{"compound": "zinc-blende GaP", "system": "Cd at the Ga position (Cd_Ga)", "method": "DFT-HSE06", "shortest Cd–P bond length, q = 0 [Å]": 2.45, "off-centre displacement of the Cd atom at charge 0 [Å]": 0.04, "shortest Cd–P bond length, q = -1 [Å]": 2.46, "off-centre displacement of the Cd atom at charge -1 [Å]": 0.03}
{"compound": "c-BP", "system": "Cd at the B position (Cd_B)", "method": "DFT-HSE06", "shortest Cd–P bond length, q = +1 [Å]": 2.26, "off-centre displacement of the Cd atom at charge +1 [Å]": 0.09, "shortest Cd–P bond length, q = -1 [Å]": 2.26, "off-centre displacement of the Cd atom at charge -1 [Å]": 0.06}